Computed values

compound, space group, method, result
triclinic Bi2In3OF13, No. 2, r²SCAN+rVV10, elastic shear modulus 33 GPa; Young's modulus 85 GPa
tetragonal Cu2InGa5As4S4, No. 115, r2SCAN, magnetization M 0.00 μB/atom
rhombohedral ScInS2, No. 166, r2SCAN, E_f -1.50 eV/atom
monoclinic ZrTeO5, No. 15, DD-r²SCANH with spin-orbit coupling, calculated bandgap 4.80 eV